{"formula": "BiAlBr6", "sg": "R3", "case": "temperature: 300, bands: hse06, carriers: holes, doping: 19", "xc": "perturbation theory (r2SCAN)", "optical dielectric constant (AMSET input)": 4.2}